Computed values

formula & symmetry & system & functional & remark & net magnetization [μB per atom] \\
\hline
Mn2Fe3Al4 intermetallic & P-3m1 & - & r2SCAN & - & 1.3 \\
Ti2MnFe intermetallic & Fm-3m & (110) surface plane, 8.3 Å thick film & BEEF-vdW & doubtful & 0.5 \\